Computed values

We ran LDA on bütschliite K₂CaC₂O₆ (+3% isotropic strain within the (0001) plane) and found that its average electron effective mass is 1.10 mₑ.

When monoclinic TaZrS₄ [P2/m, No. 10] is calculated with optB86b-vdW, the N(E) within ~0.2 eV of E_F is 0.367 states/eV per atom.

We ran PW91 on TaNb2WC4 [R3m] and found that its computed E_gap is 0.0 eV.

We ran rSCAN on rhombohedral BiAs [R3m, No. 160] and found that its atomic volume is 29 Å^3/atom.

We ran PBEsol on a two-dimensional crystal of BiSbSe₃ (+4.8% equibiaxial in-plane strain) and found that its electron affinity χ is 5.7 eV.

When rhombohedral Zr₂Ti₃N₅ [R3̄m, No. 166] (under 3 GPa) is calculated with PBEsol, the volume change is -1.047 %.

When trigonal Mg₃Zn₅O₈ [P3m1, No. 156] (P3m1-ordered, unlike-pair fraction 25%) is calculated with PBE (remark: doubtful: it includes the strain energy of another functional's geometry), the energy relative to the P3m1 ordering with 38% unlike pairs is 1.860 meV per atom.

We ran GLLB-SC on trigonal InGaAl₄As₆ [P3m1, No. 156] and found that its computed direct gap E_g,dir is 1.321 eV.

We ran r2SCAN on spinel ZnCr₂O₄ (under biaxial strain of +2.4% in the (001) plane, other dimensions fixed) (remark: not the ground state) and found that its maximum spin magnetic moment on a single atom is 2.479 μ_B, its E_strain is 15.78 meV per atom and its average in-plane stress (tensile positive) is 9.678 GPa.

We ran PBE on CsCl-type RhAl and found that its Θ_D (elastic) is 472.7 K.

We ran r2SCAN on trigonal Ga₂PAs [P3m1, No. 156] (P3m1-ordered, unlike-pair fraction 17%) and found that its atomic volume is 21 Å^3/atom.

We ran r2SCAN on a two-dimensional crystal of NbTe₂ and found that its N(E) within ~0.2 eV of E_F is 0.992 states/eV per atom.

When LaNi3Pb2 [P6/mmm] (at 1.5 GPa) is calculated with SevenNet-l3i5 (machine-learned potential), the atomic volume is 19 Å^3/atom.

When tetragonal SrTiO₃ [P4mm, No. 99] (+1.6% isotropic strain within the (001) plane) is calculated with revPBE, the average electron effective mass is 0.65 mₑ. When SrTiO3 (phase not stated) is measured, the electron mass is 4.9 m_e (5.3e+20 carriers per cm³, 4.2 K, density-of-states, all ellipsoids, n-type hydrogen-reduced, magnetic susceptibility).

We ran PBEsol on cubic PbSiO₃ [Pm3̄m, No. 221] (shear strain of +2.25% between the [001] and [110] directions) and found that its mean nearest-neighbor separation is 2.005 Å, its shortest O–X distance (X in the first shell) is 1.856 Å and its longest O–neighbour distance in the first coordination sphere is 1.856 Å.

When rhombohedral Co₂OS [R3̄m, No. 166] (NM calculation) is calculated with PBEsol, the total energy with respect to the ferromagnetically initialised solution is 31.31 meV per Co atom.